Within r2SCAN, C11b-MoSi2 (112)[1-10] STGB with interstitial N (most stable site, one solute atom per 0.82 nm²) is found to have a shortest N-Si distance from the solute of 1.71 Å, a shortest N-Mo distance from the solute of 2.31 Å, a Bader charge of the nitrogen solute of -2.34 e and a Voronoi volume V_V of solute N of 10.5 Å³.